DFT results

r²SCAN gives orthorhombic Ga2InNAs2 (space group Imm2) a lowest Γ-point phonon frequency excluding acoustic modes (imaginary reported as negative) of 62.84 cm-1. HSE predicts that orthorhombic V6CN5 (space group Amm2) (constrained to the Ta6CN5 lattice) has a DOS within ~0.4 eV of EF of 0.182 states/eV per atom. r²SCAN+SOC predicts that tetragonal GaCaN (space group P4_2/mmc) has a DOS within ~0.2 eV of EF of 0.317 states/eV per atom. GGA-PBEsol predicts that monoclinic Ti2HfSc3P6 (space group C2/m) has a DOS within ~0.4 eV of EF of 0.424 states/eV per atom. r²SCAN gives tetragonal Al2GaN3 (space group I-4m2) (P = 1.5 GPa) a volume of 10.7 A^3/atom. HSE predicts that orthorhombic Ti4ZrHf (space group Immm) has a volume of 19.1 A^3/atom. PBEsol+D3(BJ) predicts that tetragonal KClF (space group I4/mmm) has a volume of 20.5 A^3/atom. SevenNet-l3i5 (machine-learned potential) gives tetragonal ZrCs2Br5I (space group I4mm) (ε_biax = +1.6% in the (100) plane) a volume of 41.7 A^3/atom. r²SCAN gives GeSi10C (space group P3m1) (+1.5% biaxial strain in the (11-20) plane, other dimensions held) an E_strained − E_unstrained of 6.271 meV per atom and an average in-plane normal stress (+ tensile, − compressive) of 3.513 GPa. GGA-PBEsol predicts that HfGeSe4 (space group I41/a) (+2.4% uniaxial strain along [100], other dimensions held) has a DOS within ~0.4 eV of EF of 0.315 states/eV per atom, an E_strained − E_unstrained of 4.892 meV per atom and an applied uniaxial stress (σ > 0 for tension) of 2.783 GPa. r²SCAN predicts that rhombohedral TiZrAs2 (space group R-3m) has a basal-plane ρλ of 11.59 10⁻¹⁶ Ω m² and a ρ × λ parallel to the c axis of 12.53 10⁻¹⁶ Ω m². r²SCAN+SOC predicts that orthorhombic RhPtYLa (space group Amm2) has a calculated energy gap of 0.00 eV. rev-vdW-DF2 gives orthorhombic LaIBr2 (space group Cmc2_1) a hole eff. mass (directional harmonic avg.) of 0.774 m_0, a Hill shear modulus of 11.44 GPa, an isotropic Young's modulus in the Voigt–Reuss–Hill (VRH) scheme of 29.11 GPa, a max. Γ phonon freq. (computed cell) of 165.8 cm-1, a mixing enthalpy with respect to Cmcm LaI3 and Cmcm LaBr3 of 9.168 meV per atom and a Voigt-Reuss-Hill Poisson ratio ν_VRH of 0.273. PET-OMat-S (machine-learned potential) gives rhombohedral AlGa4Sb2As3 (space group R3m) a K0 of 52 GPa. PBEsol+D3(BJ) predicts that tetragonal Al3PSb2 (space group I-4m2) has a calculated lowest direct bandgap of 0.774 eV. r²SCAN gives Al5P3Sb2 (space group R3m) a conduction-band effective mass of 0.36 m_0. r²SCAN+SOC predicts that tetragonal Al4InP3As2 (space group I-4m2) has a hole eff. mass (directional harmonic avg.) of 0.337 m_0. SevenNet-l3i5 (machine-learned potential) gives orthorhombic Au3Ti (space group Fmmm) a volume of 17.5 A^3/atom. PET-OMat-S (machine-learned potential) gives HfPtGe2 (space group P4/nmm) an elastic stiffness coefficient c44 of 59.71 GPa, a Voigt-Reuss-Hill Poisson ratio ν_VRH of 0.330, a polycrystalline longitudinal sound velocity of 3.938 km s⁻¹, a polycrystalline transverse sound velocity of 1.983 km s⁻¹ and a ΘD (elastic) of 255.5 K. GW (G0W0@r²SCAN) predicts that monoclinic PtSrAs2O8 (space group C2/m) (constrained to the BaPtAs2O8 lattice) has a calculated energy gap of 3.52 eV. rMS-RPBEl gives orthorhombic PtTa (space group Cmcm) a DOS within ~0.2 eV of EF of 0.876 states/eV per atom, an avg. Fermi velocity vF of 3.331 10⁵ m/s and a total-energy difference E − E_P4/mmm of 101.5 meV per atom. r²SCAN predicts that orthorhombic NbTaLi2O6 (space group Imm2) has a hole eff. mass (directional harmonic avg.) of 1.644 m_0. r²SCAN+D3(BJ) predicts that MgSiAs2 (space group Pna21) has a static relative permittivity of 10.6. r²SCAN gives PdMgSn (space group F-43m) a DOS within ~0.2 eV of EF of 0.413 states/eV per atom and an avg. Fermi velocity vF of 10.30 10⁵ m/s.